Simulation summary

Within optB88-vdW//rev-vdW-DF2, the dissociation of adsorbed SiF2 into adsorbed SiF and F on the Ni/Si-terminated NiSi(111) surface (remark: the same calculation in rev-vdW-DF2 missed its lab check; the surface itself rearranges; no saddle, as the path falls straight to the products) is found to have an E_max(proposed path) − E(adsorbed reactant) of 0.48 eV and an apparent barrier along the proposed path, referenced to the gas-phase reactant of -1.60 eV.

Within optB88-vdW//rev-vdW-DF2, the dissociation of adsorbed Al(C2H5)2Br into adsorbed Al(C2H5)Br and C2H5 on the Al-terminated Al3Ta(110) surface (remark: the same calculation in rev-vdW-DF2 missed its lab check; no saddle was found on the path; the top lies below the separated reactants or products) is found to have an E_max(proposed path) − E(adsorbed reactant) of 0.03 eV and an apparent barrier along the proposed path, referenced to the gas-phase reactant of -1.70 eV.

Within RPBE//rev-vdW-DF2, the dissociation of adsorbed HI into adsorbed H and I on Co(0001) (remark: no saddle was found on the path; the top lies below the separated reactants or products) is found to have an E_max(proposed path) − E(adsorbed reactant) of -0.04 eV and an apparent barrier along the proposed path, referenced to the gas-phase reactant of 0.01 eV.

AlHCl2* dissociation to AlHCl* + Cl* at the (110) surface of molybdenum was studied in optB88-vdW//rev-vdW-DF2 (remark: the same calculation in rev-vdW-DF2 missed its lab check; no saddle was found on the path), where its E_max(proposed path) − E(adsorbed reactant) equals 0.00 eV and its apparent barrier along the proposed path, referenced to the gas-phase reactant equals -2.54 eV.

breakdown of CHCCHCHCCHC already adsorbed on ruthenium (10-11) into CCHCHCCHC* and CH* was studied in RPBE//rev-vdW-DF2 (remark: no saddle, as the path falls straight to the products), where its E_max(proposed path) − E(adsorbed reactant) equals 0.28 eV.

Within r2SCAN+rVV10//rev-vdW-DF2, the dissociation of adsorbed BH into adsorbed B and H on Rh(211) (remark: the same calculation in rev-vdW-DF2 missed its lab check; no saddle was found on the path; the slab's lower magnetic state isn't used) is found to have an E_max(proposed path) − E(adsorbed reactant) of 0.00 eV.

Within optB88-vdW//rev-vdW-DF2, the dissociation of adsorbed Al(C2H5)2 into adsorbed Al(C2H5) and C2H5 on the Al-terminated Al3Ti(110) surface (remark: the same calculation in rev-vdW-DF2 missed its lab check; no saddle, as the path falls straight to the products; the top lies below the separated reactants or products) is found to have an E_max(proposed path) − E(adsorbed reactant) of 0.03 eV.

Within optB88-vdW//rev-vdW-DF2, the reaction Ru(acac)* → Ru* + acac* on Al-terminated RuAl(100) (acac: acetylacetonate) (remark: the same calculation in rev-vdW-DF2 missed its lab check; no saddle, and the path may rise further; the top lies below the separated reactants or products) is found to have an E_max(proposed path) − E(adsorbed reactant) of 0.22 eV.